Calculations on orthorhombic La2OS2 (Ibam) with r²SCAN yield a static permittivity of 20.8.
With GGA-PBEsol, we obtain for monoclinic RbSnH (P21/m) an energy of formation of -0.23 eV/atom.
Calculations on monoclinic PdGeSe4 (P2/m) with rVV10 yield a density of states within about 0.2 eV of the Fermi level of 0.319 states/eV per atom, a shear modulus (Hill average) of 15.34 GPa, a Young's modulus (Hill average) of 40.86 GPa and a Poisson's ratio (Hill average) of 0.332.
With HISS, we obtain for NiCoO2 (R-3m) a density of states within about 0.2 eV of the Fermi level of 0.074 states/eV per atom.
With vdW-DF3-opt1, we obtain for tetragonal CsMg4PAs2 (P4/mmm) (biaxial ε_∥ = +1%, (100) plane) a lowest optical phonon at the zone centre (negative if imaginary) of 43.49 cm⁻¹.
With LMBJ, we obtain for Mg3HgS4 (P-43m) a mean electron mass of 0.30 m_e.
With GGA-PBEsol, we obtain for orthorhombic ordered Ba0.5Sr1.5Zn0.5Cd0.5 (Amm2) a longitudinal speed of sound in a polycrystal of 2.916 km/s, a transverse speed of sound in a polycrystal of 1.744 km/s and an elastic Debye temperature of 170.8 K.
Calculations on hexagonal Ru5Cu (P-62m) (cell parameters taken from Ru5Pt) with r²SCAN yield a mean distance to the nearest neighbour of 2.645 Å and a mean distance from the Cu site to its 12 nearest neighbours of 2.675 Å.
Calculations on trigonal Cd3Se2Te (P3m1) with WC yield a volume of 30.0 Å³/atom.
With rVV10, we obtain for hexagonal Nb2ZnC (P63/mmc) a volume of 14.9 Å³/atom.
With GGA-PBEsol, we obtain for monoclinic AuAsO2 (P21/m) an energy of formation of -0.61 eV/atom.
Calculations on rhombohedral Fe2Co2Al (R-3m) with HSE06 yield a calculated band gap of 0.00 eV.
Calculations on tetragonal Sr2Ca2Bi2S (I4/mmm) (-4.5% [001] uniaxial strain) with r²SCAN yield an energy relative to the unstrained cell of 20.23 meV/atom and a uniaxial stress, positive in tension of -4.466 GPa.
Calculations on orthorhombic Si3C (Imm2) (biaxial ε_∥ = -4.5%, (001) plane) with HSE06 yield a volume of 13.9 Å³/atom.
Calculations on orthorhombic ordered AgGe0.5Si0.5S2 (Fmm2) with HISS+SOC yield a calculated smallest direct gap of 2.467 eV.
Calculations on hexagonal barium monoxide (BaO) (P63/mmc) with vdW-DF2 yield a calculated smallest direct gap of 1.947 eV. Experiment gives BaO (NaCl type, Fm-3m) a smallest direct gap of 3.98 eV (single crystal, 2 K, direct gap at X point).
With GGA-PBEsol, we obtain for SnSi2 (I-4m2) (on the lattice of GeSi2) a density of states within about 0.2 eV of the Fermi level of 0.042 states/eV per atom.
With optB88-vdW+U, we obtain for ilmenite-type MnNiO3 (R-3) a net moment of 0.20 μB/atom. When it is measured, the saturation moment per atom is 0.088 μB (298 K, room temperature, not ground state).
Calculations on orthorhombic perovskite lanthanum yttrium oxide (biaxial ε_∥ = -2.4%, (001) plane) with GGA-PBEsol yield an energy relative to the unstrained cell of 12.92 meV/atom and a mean in-plane stress, positive in tension of -5.923 GPa.
Calculations on triclinic ordered BeGeP0.5As0.5Bi (P1) with HSE06 yield a hole mass (harmonic mean over directions) of 0.127 m_e and an energy of mixing from Be2Ge2PAs3 and Be2Ge2PBi3 in the C2 structure of 11.89 meV/atom.
Calculations on monoclinic Mg3Ge2CN6 (C2/m) with revTPSS (remark: doubtful: it includes the strain energy of another functional's geometry) yield an energy of mixing from MgCN2 and MgGeN2 in the R-3m structure of 350.0 meV/atom.
With LAK, we obtain for orthorhombic ordered Ga0.5Al0.5As0.5Sb0.5 (Pmm2) a volume of 27.2 Å³/atom.
With r²SCAN, we obtain for orthorhombic HfV3N4 (Pmm2) (cell parameters taken from HfNb3N4) (remark: doubtful) a mean distance to the nearest neighbour of 2.196 Å and a mean distance from the V site to its 6 nearest neighbours of 2.211 Å.
With HSE06, we obtain for orthorhombic Rb2Cu2HfS4 (C222) (-1.5% [001] uniaxial strain) (remark: without LO-TO splitting) a top optical phonon of 390 cm-1.
With TM, we obtain for Hf2PtAl3 (Cmmm) a volume of 16.9 Å³/atom.
Calculations on tetragonal BaCo2Si2 (I4/mmm) with SevenNet-l3i5 (machine-learned potential) yield a lowest optical phonon at the zone centre (negative if imaginary) of 93.46 cm⁻¹.
With PET-MAD-S 1.6 (machine-learned potential), we obtain for cubic Ra2YAsO6 (Fm-3m) a lowest optical phonon at the zone centre (negative if imaginary) of 106.5 cm⁻¹.
Calculations on cubic BaCu2 (Fd-3m) (cell parameters taken from BaPd2) with r²SCAN yield a density of states within about 0.2 eV of the Fermi level of 0.329 states/eV per atom, a Drude plasma energy (mean over directions) of 2.376 eV and a resistivity times mean free path, ρλ (mean over directions) of 34.19 10⁻¹⁶ Ω m².
With GGA-PBEsol, we obtain for rhombohedral ordered Cd0.8Mg0.2Te (R3m) a volume of 34.0 Å³/atom.
Calculations on Ga2AlBP4 (Amm2) (-3% uniaxial strain along [010]) with r2SCAN+D4 yield an energy relative to the unstrained cell of 9.540 meV/atom and a uniaxial stress, positive in tension of -5.756 GPa.
Calculations on tetragonal ordered Ti2Ge0.5Si0.5 (I422) with PET-OMat-S (machine-learned potential) (remark: without LO-TO splitting) yield a top optical phonon of 397 cm-1.
Calculations on tetragonal ordered In0.4Ga0.4Al0.2P (I-4m2) with GFN1-xTB (tight binding) (remark: without LO-TO splitting) yield a top optical phonon of 389 cm-1.